Computed values

We ran r²SCAN+rVV10 on tetrakis(dimethylamido)hafnium adsorbed on a full inhibitor layer of acetic acid (bound by AcOH → C2H3O2* + ½ H2; 5.6 per nm²), less one molecule per cell, on bare TiN(100) surface (1.78 nm² surface unit cell) (remark: its electronic state is in doubt) and found that its shortest distance from the molecule's H to the surface's Ti is 2.43 Å, its precursor Hf height above the top non-hydrogen atom of the undisturbed layer is 1.5 Å and its Bader charge of the adsorbate is 0.02 e.
We ran r²SCAN+rVV10 on tricarbonyl(trimethylenemethane)ruthenium adsorbed on a full inhibitor layer of 3-hexyne (bound by hexyne + H* → C6H11*; 2.7 per nm²), less one molecule per cell, on a-TiO2 with an OH site density of 4.1 sites/nm² (1.46 nm² surface unit cell) (remark: one patch of a glass that a learned potential made) and found that its shortest distance from the molecule's H to the surface's Ti is 3.23 Å, its precursor Ru height above the top non-hydrogen atom of the undisturbed layer is 0.1 Å and its Bader charge of the adsorbate is -0.01 e.